DFT results

formula	space group	case	functional	remark	result
Mo3Sb	Pm-3n	-	PBEsol	-	lowest q = 0 optical phonon frequency ν_opt (minus sign if imaginary) 107.3 1/cm
nickel zinc silicide NiZnSi	Imma	-	PBEsol	-	lowest q = 0 optical phonon frequency ν_opt (minus sign if imaginary) -166.3 1/cm
TiNb2CN2	I4mm	-	PBEsol	-	mean atomic volume 10 Å³ per atom
Ca2Ga2S5	P-3m1	-	r2SCAN+rVV10	doubtful: it includes the strain energy of another functional's geometry	formation energy from the elements -1.5 eV atom⁻¹
strontium bismuth oxide Sr2Bi2O7	Imma	uniaxial [001] strain of -2.4%	r2SCAN+D3(BJ)+SOC	-	mean atomic volume 15 Å³ per atom
K4PdPtS4	Cm	-	r2SCAN	-	formation energy from the elements -1.1 eV atom⁻¹
Ag-Ga compound Ag3Ga	Pm-3m	-	optB88-vdW	-	mean atomic volume 18 Å³ per atom
B2 rhodium aluminide	Pm-3m	uniaxial [110] strain of -2%	vdW-DF-cx	without LO-TO splitting	ω_max(Γ) 308 1/cm
AgCu2PS4	I-42m	-	rMGGAC	-	theoretical band-gap energy 1.9 eV
Zr6Al3CN2	C2/m	-	AM05	-	density of states N(E) averaged over approximately EF ± 0.4 eV 0.374 states/eV per atom
calcium tin phosphide Ca4SnP	P4/mmm	-	PET-MAD-S 1.6 (machine-learned potential)	-	formation energy from the elements -0.9 eV atom⁻¹
Zr3Au2Cd	P4/mmm	-	PBEsol	-	formation energy from the elements -0.4 eV atom⁻¹
Cs2Ge2BrCl5	Cm	-	r2SCAN	without LO-TO splitting	ω_max(Γ) 321 1/cm
Na4AuCl3	Pm-3m	-	PBEsol	-	static relative permittivity 7
VSi5C6	P3m1	-	PET-OMat-S (machine-learned potential)	-	formation energy from the elements -0.1 eV atom⁻¹
TiNi4Cu	F-43m	-	PBEsol	-	formation energy from the elements -0.3 eV atom⁻¹
zinc mercury selenide ZnHg3Se4	P-43m	-	r2SCAN	-	theoretical band-gap energy 0.0 eV
La-Al-Sn compound LaAlSn	P-6m2	-	MACE-MPA-0 (machine-learned potential)	-	mean atomic volume 27 Å³ per atom
In2Al5Sb4As3	R3m	-	HSE06	-	conduction-band effective mass 0.09 m_e
AgHS	Aem2	+1.5% biaxial strain parallel to (100)	HSE06+D3	without LO-TO splitting	ω_max(Γ) 2575 1/cm
barium gold phosphide Ba2AuP	Fm-3m	-0.75% biaxial strain parallel to (111)	r2SCAN	without LO-TO splitting	ω_max(Γ) 146 1/cm
FePtAgNi5	P4/mmm	-	PBEsol+DMFT	-	long-time d-shell moment in the paramagnet (maximum over sites) 2.641 Bohr magnetons; largest instantaneous d-electron local moment 2.830 Bohr magnetons
Ag2ZnSiS3Se	Cm	-	r2SCAN	-	lowest q = 0 optical phonon frequency ν_opt (minus sign if imaginary) 45.45 1/cm
CaSiN2 (calcium silicon nitride)	I-42d	-	r2SCAN	-	Debye temperature (elastic) 731.9 K
BeCdGeS3O	P1	+1% biaxial strain parallel to (010)	r2SCAN	-	unit cell dimension a 5.302 angstrom; lattice parameter b 5.490 angstrom; c 5.839 angstrom; crystallographic density Dx 3.828 g cm⁻³; mean distance to the closest neighbouring atom 1.955 angstrom; shortest center-to-vertex distance in the Be coordination polyhedron 1.577 angstrom
bromellite (beryllium oxide)	-	uniaxial [1-100] strain of +2%	r2SCAN	-	elastic strain energy 3.509 meV atom⁻¹; uniaxial stress (+ tensile, − compressive) 8.177 GPa
Sr3CaAu	Pm-3m	-	r2SCAN	-	formation energy from the elements -0.3 eV atom⁻¹
BaZnBiF	P4/nmm	-	LDA	-	formation energy from the elements -1.8 eV atom⁻¹
AuBiOSe	Cmme	on the lattice of AuBiOS	r2SCAN	-	density of states N(E) averaged over approximately EF ± 0.2 eV 0.028 states/eV per atom
Mn2Ga2Ge	P-3m1	-	PBEsol	-	net spin moment 0.7 μB per atom
Rb2NaLiTe2	P-4m2	-	PBEsol	doubtful	mh* (harmonic average over directions) 0.861 m_e
Cu2ThSb2	P-3m1	-	HSE06	-	mean atomic volume 24 Å³ per atom